{"compound": "elementary step Si₂Cl₆_ads → 2 SiCl₃_ads at the Si-terminated tetragonal MoSi₂(112) surface", "method": "optB88-vdW//rev-vdW-DF2", "remark": "the same calculation in rev-vdW-DF2 missed its lab check; the path may rise further; only an estimate, as no saddle converged", "activation barrier relative to the adsorbed reactant [eV]": 0.52, "apparent activation barrier, referenced to the gas-phase reactant [eV]": -0.22}
{"compound": "gold", "space_group": "Fm3̄m", "system": "intrinsic SF on (111), in a short simulation cell", "method": "PBEsol on r2SCAN geometries", "remark": "the same calculation in r2SCAN missed its lab check on alloys", "fault energy per unit area [mJ/m²]": 33.0}
{"compound": "gas-phase reaction Mn(SiH3)(CO)5 → Mn(SiH3)(CO)4 + CO", "method": "a collision-limit estimate on PBE0-D3(BJ)", "remark": "not checked against measurements", "log₁₀ of the upper-bound high-pressure-limit rate coefficient in s⁻¹ at 200 °C": -3.1, "log₁₀ of the upper-bound high-pressure-limit rate coefficient in s⁻¹ at 300 °C": 0.6, "log₁₀ of the upper-bound high-pressure-limit rate coefficient in s⁻¹ at 400 °C": 3.2}
{"compound": "tetragonal (P42/nmc) Hf0.5Zr0.5O2 with Gd on 6.25% of the cation sites and compensating vacancies on 1.56% of the O sites", "system": "clamped to the polar phase's (001) plane at -3% biaxial strain, in its own lowest orientation, one quasi-random Hf15Zr15Gd2O63 cell", "method": "r²SCAN", "remark": "not checked against measurements", "shortest pseudocubic lattice parameter [Å]": 4.918, "b_pc (a_pc ≤ b_pc ≤ c_pc) [Å]": 5.126, "longest pseudocubic axis [Å]": 5.258}
{"compound": "Pca2_1 HfO₂ (111) slab in vacuum (5 cation layers)", "system": "polar axis [001], coverage of 1 H₂O per 45 Å² on each face, with 1 H⁺ per 45 Å² shifted from the positive face to the negative face", "method": "r2SCAN+rVV10", "remark": "not checked against measurements", "mean d(M–O_3c) at the P⁻ surface [Å]": 2.13, "⟨q_Bader⟩ of O bound to 3 cations at the P− face [e]": -1.33, "mean d(M–O_4c) at the P⁻ surface [Å]": 2.17, "⟨q_Bader⟩ of O bound to 4 cations at the P− face [e]": -1.34, "average M–OH bond length for OH attached to 1 metal center at the P− surface [Å]": 2.07, "avg. Bader partial charge of OH (bound to 1 cation, negative polar surface) [e]": -0.68}
{"compound": "a-Ta₂O₅ (4.7 OH/nm²)", "system": "reaction C5H13O2Si* + H2O → C5H14O3Si + H* at a full inhibitor layer of trimethoxy(propyl)silane (bound by Si(nPr)(OMe)3 + H* → SiC5H13O2* + CH4O; 1.6 per nm²), in-plane cell area 1.27 nm², pressure of the gas 10 Pa", "method": "transition-state theory on optB88-vdW//r2SCAN+rVV10", "remark": "r2SCAN+rVV10 missed its lab check on layers' densities and losses; one patch of a glass that a learned potential made; other bonds change too; the loss may only thin the layer; the slab has a lower form; with estimated vibrations", "log10 of the net rate per site in s⁻¹ at 150 °C, ignoring competing reactions": -22.4, "log10 of the net rate per site in s⁻¹ at 250 °C, ignoring competing reactions": -18.0, "log10 of the net rate per site in s⁻¹ at 350 °C, ignoring competing reactions": -15.0, "log10 of the net rate per site in s⁻¹ at 450 °C, ignoring competing reactions": -12.8}
{"compound": "tungsten trioxide", "space_group": "P2₁/c", "system": "gallium-for-tungsten substitution", "method": "G0W0 from r2SCAN + r2SCAN relaxation energies", "remark": "a charge may not be stable; the host's gap is unsure; the carriers probably lie mostly on the host's atoms; not converged with the cell's size; not checked against measurements", "charge-state transition level (+2/+1) referenced to the VBM [eV]": 0.93}
{"compound": "free pair of neutral molybdenum and gold atoms", "system": "pair energy minus the sum of the isolated-atom energies, lowest state found", "method": "scalar-relativistic PBE0", "remark": "not checked against measurements", "interaction energy at a separation of 2.4 Å [eV]": -1.837}
{"compound": "HNEtMe adsorbed on a free monolayer of MoS2", "system": "molecularly adsorbed at 0.72 per nm²", "method": "HSE06-D3//r2SCAN+rVV10", "remark": "not checked against measurements", "E_slab+ads − E_slab − E_ads,free [eV]": -0.51}
{"compound": "a-SiO₂ (4.1 OH/nm²)", "system": "reaction MoF6 → MoF5* + F* at a full inhibitor layer of bis(dimethylamino)dimethylsilane (bound by SiMe2(NMe2)2 + H* → SiC4H12N* + C2H7N; 2.1 per nm²), surface cell area 1.45 nm²", "method": "HSE06-D3(BJ)//r2SCAN+rVV10", "remark": "not checked against measurements; a product has no bond to the surface, and might desorb; one patch of a glass that a learned potential made; the slab has a lower form", "ΔE_rxn (separated reactants → adsorbed products) [eV]": -0.81}
{"compound": "Na atom occupying an W site in amorphous W₄N", "system": "sample mean, one value per site", "method": "RPBE on r2SCAN geometries", "remark": "not checked against measurements; a learned potential made the glass; some hops differ from the host atom's; only 1 site gave a value; sites were chosen for an easy hop of the host's atom", "solute–vacancy binding energy for an adjacent W vacancy (positive = attraction) [eV]": 1.58}
{"compound": "gaseous AsH2(OtBu)", "system": "name: (tert-butoxy)arsine", "method": "ωB97X-D3(BJ)", "distance between the central As atom and a coordinating H atom [Å]": 1.531, "d(As–O) [Å]": 1.779, "angle between two As–H bonds [°]": 91, "hydrogen–arsenic–oxygen angle [°]": 100}
{"compound": "gas-phase DEA channel Ti(OH)₄ + e⁻ → Ti(OH)₃ + OH⁻", "method": "CCSD(T)//ωB97X-D3(BJ)", "remark": "not checked against measurements", "thermodynamic energy threshold E_thr at 0 K [eV]": 2.80}
{"compound": "an isolated pair of neutral Sc and In atoms", "system": "lowest electronic state found, head-on collision, by centre-of-mass energy", "method": "scalar-relativistic LDA", "remark": "not checked against measurements", "closest-approach distance at 1 eV [Å]": 2.051, "closest-approach distance at 3 eV [Å]": 1.907, "closest-approach distance at 10 eV [Å]": 1.666, "closest-approach distance at 30 eV [Å]": 1.402, "closest-approach distance at 100 eV [Å]": 1.095, "closest-approach distance at 300 eV [Å]": 0.832}
{"compound": "gaseous Al(iPr-amd)Cl2", "system": "iPr-amd: N,N'-diisopropylacetamidinate", "method": "PBE0-D3(BJ)", "electric dipole moment [D]": 6.37, "E_HOMO [eV]": -6.74, "calculated ΔE_HOMO-LUMO [eV]": 6.19, "ZPE [kJ mol⁻¹]": 653.4, "standard entropy S° at 298 K [J/(mol K)]": 555}
{"compound": "bare (110) face of RuAl", "system": "Cl atom (in Cl2Si; bonded to Si; one of 2 alike) of reacted Si2Cl6 (split into Cl3Si2 (on Ru) and 3 × Cl (on Al and Ru)), adsorbate coverage of 1.00 per nm²", "method": "RPBE ΔSCF on r2SCAN+rVV10 geometries", "remark": "its lab check passed, but had no case like this; other products may be lower", "Cl 2p3/2 binding energy (referenced to the Fermi level, calibrated to one measured line) [eV]": 198.75}